DFT results

Formula, Case, Functional, Remark, Result
H-terminated Si(100)-(2×1) (one H per dimer atom), "etch step (*Si)2(*SiH)SiF + HF(g) → (*Si)2SiF2 + *SiH2 (HF breaking the Si-Si dimer bond; doped with As; As in place of a subsurface Si, two bonds from the site), A_cell = 1.18 nm²", r2SCAN+rVV10, "not checked against measurements; a state is metallic, and so sensitive to the k-mesh", adsorption energy before reaction (negative if bound) -0.39 eV
α-cristobalite SiO2(101) with 4.9 F atoms per nm², "ligand transfer F* + Si(CH3)4 → CH3* + SiF(CH3)3, which hands CH3 to a top Si atom (originally bonded to 3 O and 1 F), 1.63 nm² slab cell", RPBE//r2SCAN+rVV10, not checked against measurements, "adsorption energy before reaction (negative if bound) 0.23 eV; reaction energy (from the separated reactants to the separated products) -0.23 eV; reaction energy (from the separated reactants to the adsorbed products, before desorption) -0.02 eV; desorption energy of the gaseous product -0.21 eV"